With RPBE on r2SCAN geometries, we obtain for substitutional Pd on the Mo site in amorphous MoN (mean over sites) (remark: not checked against measurements; a learned potential made the glass; only 1 site gave a value; sites were chosen for an easy hop of the host's atom) an impurity–vacancy binding energy with a neighboring V_Mo (positive values mean attraction) of 0.56 eV and an excess activation energy of vacancy-mediated hopping over Mo's own (hop barrier difference less vacancy binding) of -1.25 eV.